Simulation summary

Sc6Ni2Sn in #71 by r²SCAN => theoretical E_gap 0.0 eV